Computed values

## NbCrN (P4/nmm)
PBEsol+DMFT results
largest lasting magnetic moment of any d shell in the paramagnetic regime: 0.121 μB
max. instantaneous d moment: 1.913 μB

## TiPd2 (I4/mmm, No. 139), Ni(Pd), substituted fraction x = 1/18
DFT (PBEsol) results
energy of substitution: 0.41 eV